Compound	Space group	Case	Method	Result
FeAuSb4	P2/m	(110) surface, 6.3 Å film	DFT-r2SCAN	D(E) averaged from about 0.2 eV below to about 0.2 eV above E_F 0.417 states/eV per atom
Ni	Fm-3m	(111) surface, 12.0 Å film	DFT-PBEsol	D(E) averaged from about 0.2 eV below to about 0.2 eV above E_F 1.774 states/eV per atom; spin polarisation near the Fermi level -80.89 %; maximum spin magnetic moment on a single atom 0.680 μB
Hf3Zn2In	-	(101) film, about 12 Å thick ({301} on the underlying tetragonal axes), with Ag for the outermost Zn	DFT-PBEsol	D(E) averaged from about 0.2 eV below to about 0.2 eV above E_F 0.964 states/eV per atom
Ca5LaN4	C2/m	(010) surface, 7.2 Å film	DFT-HSE06	D(E) averaged from about 0.2 eV below to about 0.2 eV above E_F 0.235 states/eV per atom